Simulation summary

MgO (Fm-3m), Ni on Mg's site, charge -1, spin 1/2, about D2h symmetry, nucleus: Mg with 6 O at 2.05 to 2.11 Å, 4.2 Å from the atom with the most spin, mean of 2 alike | PBEsol on HSE06 geometries (remark: not a gapped ground state in this method) | CQ(²⁵Mg) -1.64 MHz | spin density integrated over the atom's Voronoi cell 0.004 electrons
alpha-alumina, carbon–magnesium defect pair (C_{Al}–Mg_{Al}), charge +1, spin 1/2, about C1 symmetry, nucleus: Mg with 6 O at 1.94 to 2.27 Å, part of the defect, 1.96 Å from the atom with the most spin | DD-PBE0 on HSE06 geometries | CQ(²⁵Mg) 7.44 MHz | spin density integrated over the atom's Voronoi cell -0.002 electrons
tetragonal SrTiO3 (I4/mcm), F on O's site next to Mg on Ti's site, charge 0, spin 1/2, on the O site with 4 Sr and 2 Ti at a mean 2.49 Å, about C1 symmetry, nucleus: Mg with 5 O at 1.99 to 2.04 Å and 1 F at 2.02 Å, part of the defect, 2.04 Å from the atom with the most spin | HSE06 (remark: this charge is never the stable one; some of the distortion may be the host's own) | CQ(²⁵Mg) 3.88 MHz | EFG asymmetry parameter η 0.63 | spin density integrated over the atom's Voronoi cell -0.004 electrons | spin-up minus spin-down s occupation in the atom's PAW sphere -0.001 electrons | p-projected spin magnetization within the atom's PAW sphere -0.001 electrons | d-orbital spin population in the atom's PAW sphere -0.001 electrons
4H-SiC (P63mc), Mg on Si's site next to P on C's site, 4H polytype, charge +1, spin 1, on the quasi-cubic site of C and the quasi-cubic site of Si, about Cs symmetry, nucleus: Mg with 4 C at 2.02 to 2.44 Å and 1 P at 2.36 Å, part of the defect, 2.11 Å from the atom with the most spin | DD-PBE0 on HSE06 geometries | CQ(²⁵Mg) -12.9 MHz | spin density integrated over the atom's Voronoi cell 0.095 electrons